We ran HSE06 on Ti2CoRuPt2Al2 [C222] and found that its compression modulus is 205 GPa.
We ran PBEsol on AlCZr6 [R-3] and found that its DOS within ~0.2 eV of E_F is 1.009 states/eV per atom, its polycrystalline shear modulus in the Voigt-Reuss-Hill approximation is 36.31 GPa, its polycrystalline Young's modulus (Hill) is 97.69 GPa, its elastic constant C11 is 158.1 GPa, its elastic constant C12 is 77.90 GPa and its elastic constant C13 is 73.07 GPa.
When AgInSn2 [P4/mmm] is calculated with HSEsol, the min. optical phonon freq. at Γ (imag. as negative) is 33.76 cm⁻¹.
We ran r²SCAN on Co2NiSi3 [C2/m] and found that its cell volume per atom is 10.9 Å³ per atom.
When ordered Sn0.25Si0.75 [Fmm2] is calculated with GFN1-xTB (tight binding), the cell volume per atom is 25.4 Å³ per atom.
We ran r²SCAN on W3Ge4 [I4/mmm] and found that its polycrystalline shear modulus in the Voigt-Reuss-Hill approximation is 153.2 GPa, its polycrystalline Young's modulus (Hill) is 368.6 GPa, its elastic constant C11 is 341.7 GPa, its elastic constant C12 is 151.9 GPa, its elastic constant C13 is 125.0 GPa and its elastic constant C33 is 374.1 GPa.
When Bi2InO6Sc [R3] is calculated with r²SCAN, the m_e* is 0.70 mₑ.
When InO2V [R-3m] (+4.5% shear strain between [0001] and [1-100]) is calculated with optB88-vdW+U, the DOS within ~0.2 eV of E_F is 0.097 states/eV per atom, the spin polarisation near the Fermi level is 1.98 % and the largest local spin magnetic moment μ_spin is 1.881 μB.
When ordered Mg0.25Zn0.75O [P-4m2] is calculated with PBEsol, the E_f is -1.76 eV/atom.
We ran HSE06 on CaMgPO4F [C2/c] (+2.25% shear strain between [100] and [010]) and found that its calculated energy gap is 7.70 eV.
We ran PET-OMat-S (machine-learned potential) on BaCu2Se2SiTe2 [C2] and found that its polycrystalline shear modulus in the Voigt-Reuss-Hill approximation is 13.82 GPa, its polycrystalline Young's modulus (Hill) is 35.93 GPa, its Poisson's ratio (Hill) is 0.300, its isotropic aggregate V_P is 3.045 km/s, its shear sound speed (polycrystalline) is 1.627 km/s and its Debye temperature Θ_D from the average sound velocity is 178.1 K.
When RbNaCdS2 [I-4m2] is calculated with evGW0@r2SCAN, the calculated lowest direct bandgap is 3.155 eV.
When CaLaO6SbZn [Cm] is calculated with HISS+SOC, the min. optical phonon freq. at Γ (imag. as negative) is 89.22 cm⁻¹.
When Ag2Bi2K3Rb [Pm] is calculated with HSE06 (remark: without LO-TO splitting), the highest optical phonon frequency at Γ is 163 cm⁻¹.
When CdGe2I6 [C2/m] is calculated with r2SCAN+rVV10, the ⟨d⟩ from the Cd site to its 6 NNs is 2.996 Å.
We ran HSE06 on L21 GdInPd2 (remark: without LO-TO splitting) and found that its highest optical phonon frequency at Γ is 135 cm⁻¹.